PBEsol predicts that Ba2 Cu1 P2 in Cmc2$_{1}$ has a cell volume per atom of 28.2 Å^3/atom.
PBEsol gives Mn1 N3 Sr3 in P6$_{3}$/m (antiferromagnetic order between adjacent (0001) planes) a cell volume per atom of 18.6 Å^3/atom.
r²SCAN gives N2 S1 Te2 Y4 in C2/m (+1.6% uniaxial strain parallel to [001]) a cell volume per atom of 24.5 Å^3/atom.
optB88-vdW gives O6 Ru2 Sr1 in P-31m a cell volume per atom of 13.7 Å^3/atom.